Simulation summary

Calculations on B on the Cu site (5-fold site) in alpha-copper(II) orthovanadate in P-1, No. 2 (1-in-6 replacement) with r2SCAN yield a net spin magnetic moment per cell of 4 μ_B and a maximum local spin moment of 0.667 μ_B.
Calculations on a neutral Te vacancy (VTe) (site 2 of 2) in Y₈PtGe₃Te₄ in R3̄m, no. 166 (32-atom supercell, referenced to the pure elements) with BEEF-vdW (remark: doubtful: it includes the strain energy of another functional's geometry) yield a formation energy E_f of 3.73 eV.
With GAM, we obtain for the (110) surface of MgTiAuAg in F4̄3m, no. 216 (slab thickness = 11.4 Å) a work function Φ of 3.90 eV.
With PET-OMAD-S (machine-learned potential), we obtain for TiW₈ in I4/mmm, no. 139 a heat of formation of -0.05 eV per atom.
With sX-LDA, we obtain for a sheet of Sn3Ge2S2Se8 in Cm (2 layers) a calculated E_g (direct) of 0.705 eV.
With r2SCAN+D3(BJ)-ATM, we obtain for a neutral Cs vacancy (VCs) in Cs₂KRhF₆ in Fm3̄m, no. 225 (calculated in a cell of 40 atoms) a net spin magnetic moment per cell of 1 μ_B and a maximum local spin moment of 0.168 μ_B.
Calculations on Pb3CdSSe3 in Cm with LDA yield a calculated E_g (direct) of 0.772 eV.
With PBEsol, we obtain for a neutral P vacancy (VP) in Pd₈Zn₂P in P4/mmm, no. 123 (calculated in a cell of 44 atoms) a DOS near E_F (about ±0.4 eV) of 0.748 states/eV per atom.
Calculations on the (100) surface of Zr₂TiSi₂ in P4/mbm, no. 127 (slab thickness = 3.4 Å) with HSE06 (remark: doubtful: it includes the strain energy of another functional's geometry) yield a surface formation energy of 2.52 J m⁻².
Calculations on SrPdAuSn₂ in P4/nmm, no. 129 with r2SCAN+SOC (remark: doubtful: it includes the strain energy of another functional's geometry) yield a heat of formation of -0.67 eV per atom.
With DD-RSH-CAM, we obtain for a neutral S vacancy (VS) (site 2 of 5) in Zr₂Sn₂PtS₁₀ in P3̄m1, no. 164 (calculated in a cell of 45 atoms) a calculated max. energy gap near E_F of 0.510 eV and a calculated electronic gap between occupied and empty levels of 0.510 eV.
With LDA, we obtain for the (110) surface of Ti₂WNi in P4/mmm, no. 123 (slab thickness = 8.8 Å) a DOS near E_F (about ±0.2 eV) of 1.240 states/eV per atom.